Computed values

With r2SCAN, we obtain for the Ba2Ta2O7 (331) surface [Fd-3m] (remark: may be polar) a γ_surf of 0.98 J m-2.
Calculations on the Hf5TaC6 (10-1) surface [C2/m] with r2SCAN yield a γ_surf of 1.79 J m-2.
Calculations on HgGeF6 [R-3] with r2SCAN yield an enthalpy of formation of -2.28 eV atom⁻¹.
Calculations on As2O3 [P2_1] with r2SCAN+rVV10 yield a shear modulus of 14 GPa and a Young modulus of 34 GPa. When As2O3 (amorphous) is measured, the shear modulus is 4.5 GPa and the Young's modulus is 11.9 GPa.